First-principles data

Q: What does LDA on r2SCAN+rVV10 geometries give for a free-standing (100) film of 6 cation layers cut from polar orthorhombic (Pca21) Hf0.5Zr0.5O2 (polar axis c, Hf and Zr in alternate planes, 1×2 cell, bare, doped with 1 Sr for Hf and 1 O vacancy per 51 Å² cell, dopants in the second cation layer at the face with the lower vacuum level before doping) (remark: the same calculation in r2SCAN+rVV10 missed its lab check; includes a lasting rearrangement of the host)?
A: The segregation energy from the film's middle (negative if favorable) is -0.811 eV per Sr.

Q: What does PBEsol on r2SCAN+rVV10 geometries give for a free-standing (100) film of 6 cation layers cut from polar orthorhombic (Pca21) ZrO2 (polar axis c, 1×2 cell, bare, doped with 1 Sr for Zr and 1 O vacancy per 51 Å² cell, dopants in the outermost cation layer) (remark: the same calculation in r2SCAN+rVV10 missed its lab check; the doped film is only metastable with the dopants in the middle)?
A: The segregation energy from the film's middle (negative if favorable) is -1.813 eV per Sr.